Simulation summary

GaInSeTe, atomically thin sheet
functional: HISS
remark: doubtful
valence band maximum below the vacuum level: 6.1 eV

Pt3VS4Se4 (space group No. 6), atomically thin sheet, 1L
functional: HSE06+D3
magnetization M: 0.1 Bohr magnetons per atom

Cu3ZrHf (space group No. 63), (001)-oriented surface, 8.4 Å thick layer
functional: PBEsol
E_surf: 2.1 J m-2

HfSe3 (space group No. 11)
functional: DD-PBE0
calculated largest energy gap near the Fermi level: 0.783 eV
calculated energy of the lowest unoccupied state relative to the highest occupied state: 0.783 eV
measured: optical gap 1.02 eV (ZrSe3 type, diffuse reflectance spectroscopy)

bcc Ta, (001)-oriented surface, 8.2 Å thick layer
functional: r2SCAN
average distance from each atom to its closest neighbor: 2.766 angstrom
slab thickness between the outermost nuclei: 6.199 angstrom
minimum nearest-neighbour distance: 2.739 angstrom

ordered Ga0.5Al0.5As (space group No. 164), (11-20)-oriented surface, 9.4 Å thick layer
functional: LDA
remark: doubtful: it includes the strain energy of another functional's geometry
E_surf: 0.9 J m-2

SrNi4Ga2 (space group I4/mcm)
functional: MACE-MPA-0 (machine-learned potential)
remark: without LO-TO splitting
highest optical phonon frequency at Γ: 232 cm⁻¹

InScLaMg (space group No. 216), neutral V_Mg, 32-atom host supercell, chemical potentials taken from the elemental phases
functional: MACE-MPA-0 (machine-learned potential)
defect formation energy: 0.9 eV

AlZn3Y4 (space group No. 166), (10-10)-oriented surface, 4.3 Å thick layer
functional: r2SCAN
DOS near EF (about ±0.2 eV): 1.055 states/eV per atom

Be2MgN2 (space group No. 164), (10-11)-oriented surface, 6.8 Å thick layer
functional: HSE06
calculated band gap Eg: 3.7 eV

A15 Fe (space group No. 223), (001)-oriented surface, 11.6 Å thick layer
functional: r²SCAN+rVV10
remark: doubtful: it includes the strain energy of another functional's geometry
E_surf: 2.7 J m-2
measured: Fe (α (bcc), Im-3m): mean surface energy 2.2 J/m²

PtIr3Zr2Si4 (space group No. 21), Hf_Zr, sublattice concentration 1/6
functional: r²SCAN-L
DOS near EF (about ±0.4 eV): 0.390 states/eV per atom

perovskite OsNaO3, (100)-oriented surface, 5.4 Å thick layer
functional: r²SCAN+rVV10
DOS near EF (about ±0.4 eV): 0.592 states/eV per atom

Mo6VNb (space group No. 38), Zr_Nb, sublattice concentration 1/4
functional: HSE12s
DOS near EF (about ±0.4 eV): 0.430 states/eV per atom

ordered Mg0.75Hg0.25S (space group No. 65), neutral V_S (next to 1 Hg and 5 Mg), supercell size: 32 atoms
functional: DD-r²SCANH
calculated largest energy gap near the Fermi level: 2.190 eV
calculated energy of the lowest unoccupied state relative to the highest occupied state: 2.190 eV

TiZn6 (space group R-3m), neutral Ti-on-Zn antisite (next to 3 Ti and 8 Zn), 28-atom cell
functional: HSEsol
DOS near EF (about ±0.4 eV): 0.363 states/eV per atom

Pd3MnLa2Sb4 (space group No. 21), As_Sb (site 2 of 3), sublattice concentration 1/12
functional: r2SCAN
remark: not the ground state
DOS near EF (about ±0.4 eV): 0.369 states/eV per atom
DOS spin polarization near EF: -3.39 %
net spin magnetisation per cell: 13.12 μ_B
largest single-site spin moment (m_max): 4.186 μ_B

Pt5W (space group No. 155), (10-10)-oriented surface, 8.3 Å thick layer
functional: PET-MAD-S 1.6 (machine-learned potential)
E_surf: 2.3 J m-2

Sn3O4 (space group No. 55), (100)-oriented surface, 7.3 Å thick layer
functional: PBEsol
calculated direct band gap: 1.114 eV

GaMn4Ge (space group No. 63)
functional: PBEsol
magnetization M: 1.2 Bohr magnetons per atom

BiMgBaF (space group No. 129), S_F, sublattice concentration 1/8
functional: SevenNet-l3i5 (machine-learned potential)
substitution energy E_sub: 2.9 eV

CaBa2S3 (space group No. 71), (001)-oriented surface, 13.0 Å thick layer
functional: PBEsol
valence band maximum below the vacuum level: 3.6 eV

MoV2HfO10 (space group No. 31)
functional: r²SCAN0
calculated largest energy gap near the Fermi level: 4.566 eV
calculated energy of the lowest unoccupied state relative to the highest occupied state: 4.566 eV

ordered Ge0.125Si0.875 (space group No. 13), neutral V_Si (site 2 of 4), supercell size: 32 atoms
functional: r2SCAN
average nearest-neighbor outward relaxation at the defect site: -0.239 angstrom
greatest distance moved by any host atom: 0.360 angstrom